Simulation summary

r²SCAN+rVV10 with HSE06 band edges predicts that Se_i in cubic Cd3BeSe4 in P-43m has a transition level above valence band (+1/0) of 0.45 eV, a transition level below conduction band (+1/0) of 1.68 eV, a transition level above valence band (0/-2) of 1.72 eV and a transition level below conduction band (0/-2) of 0.40 eV.
PBE0 predicts that a Sr_Hf-Ti_Hf pair in orthorhombic HfO2 in Pca2_1 (remark: the host may rearrange around Sr_Hf–Ti_Hf(+2); the host may rearrange around Sr_Hf–Ti_Hf(+1)) has a transition level above valence band (+2/+1) of 0.89 eV.
r²SCAN with HSE06 band edges predicts that Mo_V in zircon LuVO4 (remark: further charges may be stable) has a transition level above valence band (+1/0) of 3.63 eV and a transition level below conduction band (+1/0) of 0.85 eV.
r²SCAN with HSE06 band edges gives N_B in tetragonal Ca3BN3 in P4/mmm (remark: further charges may be stable) a transition level above valence band (0/-1) of 1.08 eV and a transition level below conduction band (0/-1) of 0.24 eV.
r²SCAN with HSE06 band edges gives P_Si in monoclinic CaMgSi2O6 in C2/c a transition level above valence band (+1/-1) of 4.34 eV and a transition level below conduction band (+1/-1) of 2.16 eV.
HSE06 hybrid DFT predicts that interstitial H in Sr4Cu2O7 in P21/c has a transition level above valence band (+1/0) of 1.14 eV and a transition level below conduction band (+1/0) of 1.03 eV.
HSE06 hybrid DFT gives La on Ba's site in BaAgScS3 in Pnma a transition level above valence band (+1/0) of 1.84 eV and a transition level below conduction band (+1/0) of 0.04 eV.
HSE06 hybrid DFT predicts that Gd_In in rhombohedral In6TeO12 in R-3 (remark: 4f levels left out) has a transition level above valence band (+2/+1) of 0.23 eV, a transition level below conduction band (+2/+1) of 2.64 eV, a transition level above valence band (+1/0) of 0.38 eV and a transition level below conduction band (+1/0) of 2.49 eV.
r²SCAN+rVV10 with HSE06 band edges gives v_Se in cubic Y2ZnSe4 in Fd-3m (remark: further charges may be stable) a transition level above valence band (+2/+1) of 1.00 eV, a transition level below conduction band (+2/+1) of 0.06 eV, a transition level above valence band (+1/0) of 1.04 eV and a transition level below conduction band (+1/0) of 0.01 eV.
HSE06 hybrid DFT predicts that a C_O-v_O pair in monoclinic Ga2O3 has a transition level above valence band (+2/0) of 2.79 eV, a transition level below conduction band (+2/0) of 1.39 eV, a transition level above valence band (0/-2) of 3.73 eV and a transition level below conduction band (0/-2) of 0.45 eV.
r²SCAN with HSE06 band edges gives N_Se in orthorhombic Mg2OSe in Pmmn (remark: further charges may be stable) a transition level above valence band (0/-1) of 0.84 eV and a transition level below conduction band (0/-1) of 2.73 eV.
r²SCAN with HSE06 band edges predicts that In on Cd's site in AgCd2AlO4 in I-42m has a transition level above valence band (+1/0) of 1.34 eV and a transition level below conduction band (+1/0) of 0.02 eV.